Simulation summary

- tantalum disilicide (space group P6₂22), free-standing (10-11) slab, 1.13 nm thick,, 29 atomic planes, both surfaces truncated at the Si plane 0.67 Å above the next Si plane: RPBE on rescaled r2SCAN geometries (remark: not checked against measurements) energy per atom relative to the bulk crystal at 0 K (excess atoms referenced to diamond-structure Si) 0.294 eV/atom, nominal-area surface energy γ (0 K, excess atoms at the chemical potential of bulk Si in the diamond structure) 1.80 J/m^2
- ZrSi2 (space group Cmcm), free-standing 3.22 nm thick (010) film, 21 atomic layers, both faces Si-terminated and cut 2.14 Å above the next Zr layer: r2SCAN (remark: not checked against measurements) energy per atom relative to the bulk crystal at 0 K (excess atoms referenced to diamond-structure Si) 0.137 eV/atom, nominal-area surface energy γ (0 K, excess atoms at the chemical potential of bulk Si in the diamond structure) 2.11 J/m^2